r²SCAN run on Si, Sb–vacancy pair (SbSi–VSi), in the q = -1 charge state (remark: such values missed their lab check; the ground state's spin is unsure; one k-point can split like atoms by about 0.3 eV; the frozen core may make Si's shifts 10 to 20% too large) finished: initial-state Si 2p core-level binding energy shift relative to the pristine crystal, averaged over 2 atoms at 2.8 Å from the defect center (lower value of 2 inequivalent site types at that distance) = -0.41 eV, mean Si 2p BE shift vs. defect-free bulk in the initial-state approximation (4 atoms 2.8 Å from the defect centre, higher-valued of 2 groups at this distance) = -0.34 eV, Si 2p binding-energy shift from the defect-free crystal in the initial-state approximation (average of 6 atoms 4.1 Å from the defect center) = -0.38 eV, Si 2p binding-energy shift from the defect-free crystal in the initial-state approximation (average of 6 atoms 4.7 Å from the defect center) = -0.10 eV